Calculated properties

Ca3HfZr2N6 (C2/m, #12) by SOGGA -> harmonic mean of the directional hole effective masses 0.387 mₑ, maximum zone-centre phonon frequency ω_max of the modelled cell 609.8 1/cm, energy relative to the composition-weighted average of CaHfN2 and CaZrN2 in their R-3m forms 0.983 meV atom⁻¹
In3Al2Sb3As2 (R3m, #160), under 1.5 GPa pressure by PBEsol -> lowest ω_opt(Γ) (< 0 if imaginary) 25.08 1/cm
Al5NAs4 (Imm2) by GFN1-xTB (tight binding) -> atomic volume 19.2 Å3/atom
Zr3Mn3Co3Si2Ge (Imm2) by r2SCAN (remark: doubtful) -> effective mass of electrons 1.37 mₑ